{"formula": "tetragonal HfO2", "xc": "PET-OMAD-S (machine-learned potential)", "ΔE relative to P21/c [meV per atom]": 44.21}
{"formula": "ZrO2", "sg": "Pca2_1", "xc": "DFT (LDA)", "remark": "doubtful: it includes the strain energy of another functional's geometry", "ΔE relative to P21/c [meV per atom]": 12.12}